First-principles data

Te (Pm-3m) | RPA@r2SCAN | relative energy vs. the P3121 polymorph 118.8 meV/atom